Crystal, Space group, System, Functional, Remark, Result
BeHg3Te4 (beryllium mercury telluride), P-4m2, -, hybrid DFT (HSE06), -, calculated band gap 0.61 eV
V-Ru compound V5Ru, Cmmm, (100) in-plane biaxial strain of -0.75%, hybrid DFT (HSE06), without LO-TO splitting, highest zone-center phonon 327 cm-1
HfScB4 (hafnium scandium boride), P6/mmm, 1/1 superlattice, hybrid DFT (HSE06), -, calculated band gap 0.00 eV
Ba-La-Cd compound BaLa2Cd, P4mm, -, hybrid DFT (HSE06), -, calculated band gap 0.00 eV
Hf-Ir compound HfIr3, Pm-3m, at 2 gigapascals, HSE12, -, density of states within about 0.2 eV of the Fermi level 0.416 states/eV per atom; mean Fermi velocity 6.743 10⁵ m/s
ordered MgNi2As0.5P1.5, Amm2, shear strain of +5.4% between the [100] and [001] directions, DFT-PBEsol, -, density of states within about 0.2 eV of the Fermi level 0.426 states/eV per atom; energy relative to the unstrained cell 3.854 meV/atom; shear stress 1.708 GPa
titanium orthosilicate, Cmmm, at 10 gigapascals, DFT-PBEsol, without LO-TO splitting, highest zone-center phonon 894 cm-1
CdI2-type silicon(IV) sulfide, -, "uniaxial ε_[11-20] = +2.25%, ε⊥ = 0", rev-vdW-DF2, -, "energy relative to the unstrained cell 5.340 meV/atom; uniaxial stress, positive in tension 4.027 GPa"